α-cristobalite SiO$_2$(101) with 4.9 Q3 silanols per nm², etch step (*O)2SiF2 + HF(g) + H2O(g) → (*O)SiF3 + *OH + H2O(g) (HF breaking the Si-O back bond, with H2O as the proton's relay; once the site has reacted with 1 HF), surface unit cell of 1.63 nm² by transition-state theory on ωB97M-V//r2SCAN+rVV10 (remark: r2SCAN+rVV10 missed its lab check on barriers; the products lie above the transition state; the saddle may be that of another motion) → log10 of the kinetic constant in s⁻¹ for the adsorbed molecule passing over the barrier at 25 °C -0.5, log10 of the kinetic constant in s⁻¹ for the adsorbed molecule passing over the barrier at 250 °C 5.2, log10 of the kinetic constant in s⁻¹ for the adsorbed molecule passing over the barrier at 600 °C 8.2
otherwise H-covered Si(001)-2×1 with unrebonded SB steps, reaction Cl* + H* → HCl(g) (recombinative desorption) at two neighbouring atoms of a step's edge (Ge-Cl and Ge-H), 4.73 nm² cell by transition-state theory on HSE06-D3(BJ)//r2SCAN+rVV10 with a ωB97M-V cluster correction (remark: r2SCAN+rVV10 missed its lab check on barriers; a spin crossing wasn't calculated; a state with two lone dangling bonds may have a lower, spin-polarized form; the products lie above the transition state; the saddle may be that of another motion) → log₁₀ of the first-order rate constant for barrier crossing at 400 °C, in s⁻¹ -2.6, log₁₀ of the first-order rate constant for barrier crossing at 600 °C, in s⁻¹ 1.3, log₁₀ of the first-order rate constant for barrier crossing at 800 °C, in s⁻¹ 3.7, log₁₀ of the first-order rate constant for barrier crossing at 1000 °C, in s⁻¹ 5.4
otherwise clean Si0.25Ge0.75(001)-2×1, reaction H* + H* → H2(g) (recombinative desorption) at neighbouring atoms of two dimers in one row (Si-H and Si-H), 2.51 nm² cell by transition-state theory on rev-vdW-DF2//r2SCAN+rVV10 (remark: r2SCAN+rVV10 missed its lab check on barriers; one random arrangement of the alloy) → log₁₀ of the first-order rate constant for barrier crossing at 300 °C, in s⁻¹ -2.2, log₁₀ of the first-order rate constant for barrier crossing at 400 °C, in s⁻¹ 0.1, log₁₀ of the first-order rate constant for barrier crossing at 500 °C, in s⁻¹ 1.8
H-covered GaN(0001), with one Si atom in the nearest like top site that isn't bonded to the site, reaction H* + H* → H2(g) (recombinative desorption) at two neighbouring top atoms (Ga-H and Ga-H), 75% H coverage of the top-layer atoms, lateral cell area 1.05 nm² by transition-state theory on ωB97M-V//r2SCAN+rVV10 (remark: r2SCAN+rVV10 missed its lab check on barriers; the products lie above the transition state) → log₁₀ of the first-order rate constant for barrier crossing at 700 °C, in s⁻¹ 1.8, log₁₀ of the first-order rate constant for barrier crossing at 900 °C, in s⁻¹ 3.8, log₁₀ of the first-order rate constant for barrier crossing at 1100 °C, in s⁻¹ 5.2
hydrogen-covered silicon (001)-2×1 surface with its in-plane lattice parameter changed by +1.5%, reaction H* + H* → H2(g) (recombinative desorption) at the two atoms of one dimer (Si-H and Si-H), surface cell area 2.44 nm² by transition-state theory on RPBE//r2SCAN+rVV10 (remark: r2SCAN+rVV10 missed its lab check on barriers) → log₁₀ of the first-order rate constant for barrier crossing at 400 °C, in s⁻¹ -5.1, log₁₀ of the first-order rate constant for barrier crossing at 600 °C, in s⁻¹ -0.8, log₁₀ of the first-order rate constant for barrier crossing at 800 °C, in s⁻¹ 1.9, log₁₀ of the first-order rate constant for barrier crossing at 1000 °C, in s⁻¹ 3.7
H-terminated Ge(001)-(2×1) except at the reaction site, reaction GeH3* + H* → GeH2* + H2(g) (elimination from an adsorbed fragment; the group's H leaves with the other site's H) at the two atoms of one dimer (Ge-GeH3 and Ge-H), surface cell area 2.56 nm² by transition-state theory on HSE06-D3(BJ)//r2SCAN+rVV10 (remark: not checked against measurements; a lower path may exist; may be too high, as the path was followed without spin) → log₁₀ of the first-order rate constant for barrier crossing at 300 °C, in s⁻¹ -3.8, log₁₀ of the first-order rate constant for barrier crossing at 400 °C, in s⁻¹ -1.1, log₁₀ of the first-order rate constant for barrier crossing at 500 °C, in s⁻¹ 0.9
otherwise H-passivated 4H-SiC(000$\bar{1}$) surface with bilayer-high steps, reaction CH3* + H* → CH2* + H2(g) (elimination from an adsorbed fragment; the group's H leaves with the other site's H, and its C atom bonds to that site) at an atom of a step's edge and the lower terrace's nearest (Si-CH3 and C-H), surface cell area 2.62 nm² by transition-state theory on HSE06-D3(BJ)//r2SCAN+rVV10 (remark: not checked against measurements) → log₁₀ of the first-order rate constant for barrier crossing at 1100 °C, in s⁻¹ -1.3, log₁₀ of the first-order rate constant for barrier crossing at 1350 °C, in s⁻¹ 1.3, log₁₀ of the first-order rate constant for barrier crossing at 1600 °C, in s⁻¹ 3.1
clean InAs(110) surface, reaction Zn (adatom) + In (top layer) → Zn (top layer) + In (adatom) (an adatom's exchange into the top layer), surface cell area 1.57 nm² by transition-state theory on r2SCAN+rVV10 (remark: not checked against measurements) → log₁₀ of the first-order rate constant for barrier crossing at 400 °C, in s⁻¹ 5.5, log₁₀ of the first-order rate constant for barrier crossing at 550 °C, in s⁻¹ 6.8, log₁₀ of the first-order rate constant for barrier crossing at 700 °C, in s⁻¹ 7.7
2×1-reconstructed clean Si(001) surface at +1.5% biaxial in-plane strain, reaction N (adatom) + Si (top layer) → N (top layer) + Si (adatom) (an adatom's exchange into the top layer), surface cell area 2.44 nm² by transition-state theory on HSE06-D3(BJ)//r2SCAN+rVV10 (remark: not checked against measurements; its electronic state is in doubt) → log₁₀ of the first-order rate constant for barrier crossing at 400 °C, in s⁻¹ 4.1, log₁₀ of the first-order rate constant for barrier crossing at 600 °C, in s⁻¹ 6.1, log₁₀ of the first-order rate constant for barrier crossing at 800 °C, in s⁻¹ 7.4, log₁₀ of the first-order rate constant for barrier crossing at 1000 °C, in s⁻¹ 8.3
Ge(001)-(2×1):H, reaction Sn (second layer) + Ge (top layer) → Sn (top layer) + Ge (second layer) (direct exchange between the top two layers; the two bonded atoms swap places directly, with no adatom or vacancy to help), surface cell area 2.56 nm² by transition-state theory on HSE06-D3(BJ)//r2SCAN+rVV10 (remark: not checked against measurements) → log₁₀ of the first-order rate constant for barrier crossing at 300 °C, in s⁻¹ -10.7, log₁₀ of the first-order rate constant for barrier crossing at 400 °C, in s⁻¹ -7.0, log₁₀ of the first-order rate constant for barrier crossing at 500 °C, in s⁻¹ -4.2
Br-covered Cu(111) (4.6 Br atoms per nm² on the terrace), etch step *CuBr + *Br → CuBr2(g) (the Cu is an adatom, and takes Br from the terrace), surface unit cell of 0.88 nm² by transition-state theory on r2SCAN+rVV10 (remark: not checked against measurements; the products lie above the transition state; the saddle may be that of another motion) → log10 of the barrier-crossing rate constant in s⁻¹ at 25 °C 11.0, log10 of the barrier-crossing rate constant in s⁻¹ at 250 °C 11.7, log10 of the barrier-crossing rate constant in s⁻¹ at 600 °C 12.0